First-principles data

the reaction Ru(dmbd)(CO)3* → Ru(CH3C(CH2)C(CH2)CH2)(CO)3* + H* on Ru(10-15) (dmbd: 2,3-dimethylbutadiene) was studied in harmonic transition-state theory on rev-vdW-DF2 (remark: this method missed its lab check on barriers; it probably has a faster way to split; only an estimate, as no saddle converged), where its log10 of the forward rate constant in s⁻¹ at 200 °C equals 9.9, its log10 of the forward rate constant in s⁻¹ at 300 °C equals 10.5, its log10 of the forward rate constant in s⁻¹ at 400 °C equals 11.0, its log₁₀(k_−1/s⁻¹), reverse step, per site with θ = 1 for each reacting adsorbate, T = 300 °C equals -0.5 and its log10 of the probability of reaction per surface impingement from the gas at 300 °C equals 0.0. Within harmonic transition-state theory on optB88-vdW//rev-vdW-DF2, the reaction Mo(N(CH3)2)4* → Mo(CH3NCH2)(N(CH3)2)3* + H* on Mo(110) precovered with 11.4 H per nm² (slab area 1.75 × 10⁻¹⁴ cm² per cell) (remark: the same calculation in rev-vdW-DF2 missed its lab check on clean surfaces' barriers; may be too fast, as any rise to the separated fragments isn't counted) is found to have a log10 of the forward rate constant in s⁻¹ at 200 °C of 6.1, a log10 of the forward rate constant in s⁻¹ at 300 °C of 7.1, a log10 of the forward rate constant in s⁻¹ at 400 °C of 7.8 and a log10 of the reactive sticking coefficient at 300 °C, neglecting site blocking by the layer of 0.0.